Simulation summary

Pb2TeS (P4/mmm) | DFT (r2SCAN) (remark: doubtful: the cell and its end members may not have kept one structure) | energy of mixing from PbTe and PbS in the Fm-3m structure: 89.53 meV/atom
PdTe2 (Pa-3), (001) surface, 16.9 Å film | MACE-MPA-0 (machine-learned potential) | surface energy: 0.20 J/m2
MgCdZnO3 (P3m1) | HSE06@PBE | computed smallest direct gap: 2.547 eV
Cd2Bi2O4BrCl (Pm) | PBE+D3 | volume: 20.5 Å³/atom
calcite-type VBO3, point defect Hf_V, 1 in 8 | DFT (PBE) | density of states within about 0.4 eV of the Fermi level: 0.381 states/eV per atom | spin polarisation near the Fermi level: 100 % | net spin moment of the cell: 15 μB | largest spin moment on one atom: 2.045 μB
Tl2O (R-3m), sheet, 1 layer | DFT-LDA | electron affinity: 4.29 eV
tetragonal BaO2 (I4/mmm), (110) slab, 13.3 Å film | HSE06@PBE | ionization energy: 4.46 eV
PdTeSe (P3m1) | DFT (PBE) | energy of formation: -0.31 eV/atom
Ni3RuSi8 (Pm-3m) | DFT (PBE) | density: 5.026 g/cm³ | mean distance to the nearest neighbour: 2.370 Å | lattice constant a: 5.494 Å | mean distance from Ni to its 8 nearest neighbours: 2.365 Å | mean distance from Ru to its 8 nearest neighbours: 2.421 Å
Co3Cu3Al2 (R-3m), (10-10) surface, 5.8 Å film | DFT (PBE) | net moment: 0.43 μB/atom
ScGaN2 (Pmn2_1) | DFT (PBEsol) | bulk modulus: 157 GPa
InAlO3 (R3m), (11-20) surface, 8.1 Å film | DFT (PBEsol) | electron affinity: 4.97 eV